First-principles data

[HSE06] alpha-Al2O3, cadmium-on-aluminum substitution, charge 0, spin 1/2, about C1 symmetry, nucleus: O with 3 Al at 1.81 to 1.92 Å and 1 Cd at 2.05 Å, 2.81 Å from the atom with the most spin: ¹⁷O HFC principal value Aii (lowest in magnitude) = 4.51 MHz, intermediate-magnitude principal value of the ¹⁷O hyperfine tensor = 4.60 MHz, ¹⁷O HFC principal value Aii (greatest in magnitude) = -28.4 MHz, core-polarization contribution to the ¹⁷O isotropic hyperfine coupling constant = 8.94 MHz
[HSE06] HfZrO4 [Pc], pair made of a hydrogen interstitial defect and a lanthanum-on-zirconium substitution, polar orthorhombic phase, Hf and Zr in alternate (001) planes, charge -1, spin 1/2, about C1 symmetry, nucleus: O with 2 Hf at 2.13 to 2.19 Å and 2 Zr at 2.14 to 2.18 Å, 2.18 Å from the atom with the most spin (remark: this charge is never the stable one): ¹⁷O HFC principal value Aii (lowest in magnitude) = 3.60 MHz, intermediate-magnitude principal value of the ¹⁷O hyperfine tensor = 4.67 MHz, ¹⁷O HFC principal value Aii (greatest in magnitude) = -15.2 MHz, core-polarization contribution to the ¹⁷O isotropic hyperfine coupling constant = 3.69 MHz
[HSE06] β-Ga2O3 [C2/m], Se on O's site, charge +3, spin 1/2, on the O site with 3 Ga at a mean 1.91 Å, about C1 symmetry, nucleus: O with 3 Ga at 1.87 to 2.00 Å, 2.57 Å from the atom with the most spin (remark: this charge is never the stable one): ¹⁷O HFC principal value Aii (lowest in magnitude) = -23.5 MHz, intermediate-magnitude principal value of the ¹⁷O hyperfine tensor = -24.0 MHz, ¹⁷O HFC principal value Aii (greatest in magnitude) = -96.0 MHz, core-polarization contribution to the ¹⁷O isotropic hyperfine coupling constant = 20.2 MHz
[HSE06] MgO, osmium-on-magnesium substitution, charge +2, spin 1, about D4h symmetry, nucleus: O with 1 Os at 1.98 Å and 5 Mg at 2.17 to 2.30 Å, 1.98 Å from the atom with the most spin, mean of 2 alike: ¹⁷O HFC principal value Aii (lowest in magnitude) = 7.87 MHz, intermediate-magnitude principal value of the ¹⁷O hyperfine tensor = -11.2 MHz, ¹⁷O HFC principal value Aii (greatest in magnitude) = -11.2 MHz, core-polarization contribution to the ¹⁷O isotropic hyperfine coupling constant = 8.54 MHz
[HSE06] monoclinic HfO2 [P2_1/c], pair made of a copper interstitial defect and a strontium-on-hafnium substitution, charge +2, spin 1/2, about C1 symmetry, nucleus: O with 1 O at 2.09 Å and 4 Hf at 2.15 to 2.45 Å, 2.09 Å from the atom with the most spin: ¹⁷O HFC principal value Aii (lowest in magnitude) = -8.97 MHz, intermediate-magnitude principal value of the ¹⁷O hyperfine tensor = -9.88 MHz, ¹⁷O HFC principal value Aii (greatest in magnitude) = -207 MHz, core-polarization contribution to the ¹⁷O isotropic hyperfine coupling constant = 56.3 MHz
[HSE06] monoclinic ZrO2, vanadium-on-zirconium substitution, charge +2, spin 1/2, about C1 symmetry, nucleus: O with 3 Zr at 2.05 to 2.16 Å, 2.61 Å from the atom with the most spin (remark: a lower, rearranged state exists): ¹⁷O HFC principal value Aii (lowest in magnitude) = 1.11 MHz, intermediate-magnitude principal value of the ¹⁷O hyperfine tensor = 1.46 MHz, ¹⁷O HFC principal value Aii (greatest in magnitude) = -39.7 MHz, core-polarization contribution to the ¹⁷O isotropic hyperfine coupling constant = 11.5 MHz
[HSE06] rutile GeO2 [P4_2/mnm], pair made of a silicon-on-germanium substitution and a nitrogen-on-oxygen substitution, charge 0, spin 1/2, about C2v symmetry, nucleus: O with 3 Ge at 1.87 to 1.90 Å, 2.88 Å from the atom with the most spin, mean of 2 alike: ¹⁷O HFC principal value Aii (lowest in magnitude) = 2.25 MHz, intermediate-magnitude principal value of the ¹⁷O hyperfine tensor = 2.70 MHz, ¹⁷O HFC principal value Aii (greatest in magnitude) = 3.31 MHz, core-polarization contribution to the ¹⁷O isotropic hyperfine coupling constant = -0.43 MHz
[HSE06] ZnO, pair made of a lithium-on-zinc substitution and a copper-on-zinc substitution, charge -1, spin 1/2, about Cs symmetry, nucleus: O with 1 Cu at 1.86 Å, 2 Zn at 1.94 Å and 1 Li at 2.03 Å, 1.86 Å from the atom with the most spin: ¹⁷O HFC principal value Aii (lowest in magnitude) = -13.5 MHz, intermediate-magnitude principal value of the ¹⁷O hyperfine tensor = -13.6 MHz, ¹⁷O HFC principal value Aii (greatest in magnitude) = -72.9 MHz, core-polarization contribution to the ¹⁷O isotropic hyperfine coupling constant = 15.9 MHz